First-principles data

PBEsol ΔSCF on r2SCAN+rVV10 geometries predicts that a C atom (bonded to 2 H, O and C) of intact adsorbed EtOH on a-HfO2 (6.7 F/nm²) (surface coverage 0.84 nm⁻²) (remark: not checked against measurements; one small patch, and a learned potential made the glass; the surface is metastable, as it has a lower form; a bond of the surface opens) has a C 1s XPS binding-energy shift from gaseous ethanol C bonded to 2 H, O and C of 0.15 eV.
RPBE ΔSCF on r2SCAN+rVV10 geometries gives a C atom (bonded to H, O and C, and to Co of the surface) of intact adsorbed butanal on bare (0001)-oriented cobalt surface (surface coverage 1.19 nm⁻²) (remark: not checked against measurements) a core-level C 1s binding-energy shift (relative to C bonded to H, O and C in gaseous butanal, after adding the adsorbate-free surface's work function) of -3.90 eV.
RPBE ΔSCF on r2SCAN+rVV10 geometries predicts that a C atom (bonded to 2 H, C and S) of intact adsorbed BuSH on bare (110)-oriented tungsten surface (surface coverage 0.88 nm⁻²) (remark: not checked against measurements; at best metastable, as a reacted form is lower) has a core-level C 1s binding-energy shift (relative to C bonded to 2 H, C and S in gaseous BuSH, after adding the adsorbate-free surface's work function) of -1.53 eV.
HSE06 ΔSCF on r2SCAN+rVV10 geometries predicts that a C atom (in CHF; bonded to H and F, and to N of the surface) of reacted CHF3 (split into CHF (on N) and 2 × F (on Si)) on bare (0001) face of beta-Si3N4 (surface coverage 0.67 nm⁻²) (remark: not checked against measurements; the surface is metastable, as it has a lower form; other products may be lower; less sure, as electrons probably drifted into a level that the hole pulls down) has an E_B(C 1s) − E_B(C 1s of gaseous CHF3, site bonded to H and 3 F) of -4.63 eV.
PBEsol ΔSCF on r2SCAN+rVV10 geometries predicts that a C atom (in a molecule with no bond to the surface; bonded to 3 H and N; one of 4 alike) of intact adsorbed Mo(NtBu)2(NMe2)2 on (101) surface of α-cristobalite SiO2 bearing 2.4 trimethylsiloxy and 2.4 OH groups per square nanometer (surface coverage 0.61 nm⁻²) (remark: not checked against measurements; one of several forms of this termination) has a C 1s binding energy shift with respect to C bonded to 3 H and N in vapour-phase Mo(NtBu)2(NMe2)2 of -0.88 eV.
RPBE ΔSCF on r2SCAN+rVV10 geometries gives a C atom (in C2H6Al; bonded to 3 H and Al, and to Rh of the surface) of the adsorbed product of the step AlMe3 → AlMe2* + Me* on bare Rh(111) (coverage 1.01 per nm²) (remark: not checked against measurements; the product may have lower forms) a C 1s CLS (reference: C bonded to 3 H and Al in TMAl gas, WF of the adsorbate-free surface added) of -0.84 eV.
r2SCAN ΔSCF on r2SCAN+rVV10 geometries gives a C atom (in C2H5; bonded to 2 H and C, and to 2 Ru of the surface) of reacted ZnEt2 (split into C2H5Zn (on Ru) and C2H5 (on Ru)) on Ru(0001), with a quarter layer of O in hcp hollows (2×2) (coverage 0.57 per nm²) (remark: not checked against measurements; other products may be lower) a core-level C 1s binding-energy shift (relative to C bonded to 2 H, C and Zn in gaseous ZnEt2, after adding the adsorbate-free surface's work function) of -0.49 eV, an initial-state part of the C 1s shift (relative to C bonded to 2 H, C and Zn in gaseous ZnEt2, after adding the adsorbate-free surface's work function) of 2.44 eV and a final-state (screening) part of the C 1s shift (relative to C bonded to 2 H, C and Zn in gaseous ZnEt2, after adding the adsorbate-free surface's work function) of -2.93 eV.
HSE06 ΔSCF on r2SCAN+rVV10 geometries gives a C atom (in CH2O; bonded to 2 H and O, and to Si of the surface) of reacted HCHO (inserted into a surface Si-Si bond) on Cl-terminated Si(100)-(2×1) (one Cl per dimer atom) (surface coverage 0.85 nm⁻²) (remark: not checked against measurements; other products may be lower) a C 1s core-electron binding energy shift (ΔCEBE) relative to C attached to 2 H and O in an isolated HCHO molecule of -3.67 eV.
r2SCAN ΔSCF on r2SCAN+rVV10 geometries gives a C atom (in C2H6Al; bonded to 3 H and Al; C-Al 1.95 Å) of the adsorbed product of the step AlMe3 → AlMe2* + Me* on clean (110)-oriented GaAs surface (surface coverage 0.74 nm⁻²) (remark: not checked against measurements; the product may have lower forms) a C 1s binding energy shift relative to C bonded to 3 H and Al in gas-phase trimethylaluminum of -1.14 eV, an initial-state C 1s CLS (ref.: C bonded to 3 H and Al in gas-phase TMA, AlMe3) of 0.51 eV and a screening contribution to the C 1s CLS relative to gas-phase trimethylaluminum (C bonded to 3 H and Al) of -1.65 eV.
HSE06 ΔSCF gives a C atom (bonded to 4 Si at 1.86 to 1.90 Å; 3.2 Å from the defect's centre; 0.7 Å into the 4H-SiC from the interface at the C face (000-1) of 4H-SiC) at Si on C's site (charge 0; 0.4 Å into the 4H-SiC from the interface at the C face (000-1) of 4H-SiC) in a stack of SiO2 on the {0001} faces of 4H-SiC (remark: atoms' shifts narrowly missed their lab check; one small model of the interface) a C 1s core-level shift relative to the same atom in the defect-free structure of -0.02 eV.
PBEsol ΔSCF on r2SCAN+rVV10 geometries gives a C atom (bonded to H and 2 C, and to Al of the surface) of intact adsorbed MgCp2 on a-Al2O3 (7.2 F/nm²) (surface coverage 0.90 nm⁻²) (remark: not checked against measurements; one small patch, and a learned potential made the glass; the surface is metastable, as it has a lower form; partly dissociated, with a bond stretched by over 18%; a bond of the surface opens) a ΔE_B(C 1s) relative to C bound to H, 2 C and Mg in the free Mg(C5H5)2 molecule of 0.82 eV.
r2SCAN ΔSCF on r2SCAN+rVV10 geometries predicts that a C atom (bonded to 3 H and C, and to Mo of the surface) of intact adsorbed Ta(NtBu)(NEt2)3 on bare Mo(110) (coverage 0.65 per nm²) (remark: not checked against measurements) has a core-level C 1s binding-energy shift (relative to C bonded to 3 H and C in gaseous Ta(NtBu)(NEt2)3, a mean over 6 such atoms, after adding the adsorbate-free surface's work function) of -0.83 eV, an initial-state part of the C 1s shift (relative to C bonded to 3 H and C in gaseous Ta(NtBu)(NEt2)3, a mean over 6 such atoms, after adding the adsorbate-free surface's work function) of 1.96 eV and a final-state (screening) part of the C 1s shift (relative to C bonded to 3 H and C in gaseous Ta(NtBu)(NEt2)3, a mean over 6 such atoms, after adding the adsorbate-free surface's work function) of -2.79 eV.
r2SCAN ΔSCF on r2SCAN+rVV10 geometries gives a C atom (bonded to 3 H and C; C-C 1.49 Å) of intact adsorbed acetylacetone (enol) on bare (111)-oriented platinum surface (surface coverage 0.94 nm⁻²) (remark: not checked against measurements) a core-level C 1s binding-energy shift (relative to C bonded to 3 H and C in gaseous Hacac, 1.49 Å from its heavy neighbour, after adding the adsorbate-free surface's work function) of -0.90 eV, an initial-state part of the C 1s shift (relative to C bonded to 3 H and C in gaseous Hacac, 1.49 Å from its heavy neighbour, after adding the adsorbate-free surface's work function) of 1.26 eV and a final-state (screening) part of the C 1s shift (relative to C bonded to 3 H and C in gaseous Hacac, 1.49 Å from its heavy neighbour, after adding the adsorbate-free surface's work function) of -2.16 eV.
PBEsol ΔSCF on r2SCAN+rVV10 geometries gives a C atom (in C2H2; bonded to H and C, and to Ge of the surface) of reacted C2H2 (inserted into a surface Ge-Si bond) on Si0.5Ge0.5(100)-(2×1), with one H on each dimer atom (coverage 0.82 per nm²) (remark: not checked against measurements; one random arrangement of the alloy; other products may be lower; less sure, as electrons probably drifted into a level that the hole pulls down) a C 1s binding energy shift relative to the C atom bonded to H and C in gas-phase C2H2 of -2.90 eV.
r2SCAN ΔSCF on r2SCAN+rVV10 geometries predicts that a C atom (bonded to 2 C and F; one of 2 alike) of intact adsorbed hexafluorobutadiene on clean (101) face of TiO2 in the anatase structure (surface coverage 0.86 nm⁻²) (remark: not checked against measurements; at best metastable, as a reacted form is lower) has a core-level shift of C 1s relative to C bonded to 2 C and F in gaseous C4F6 of -0.65 eV, an initial-state part of the C 1s shift (relative to C bonded to 2 C and F in gaseous C4F6) of 0.60 eV and a final-state (screening) part of the C 1s shift (relative to C bonded to 2 C and F in gaseous C4F6) of -1.25 eV.
HSE06 ΔSCF on r2SCAN+rVV10 geometries predicts that a C atom (bonded to 2 H, C and Al; C-C 1.54 Å, C-Al 1.98 Å) of intact adsorbed AlEt3 on surface-hydroxylated m-ZrO2(-111) (4.5 OH_br/nm²) (surface coverage 0.75 nm⁻²) (remark: not checked against measurements; a bond of the surface opens) has a C 1s BE shift from C bound to 2 H, C and Al in gas-phase TEAl of -1.76 eV.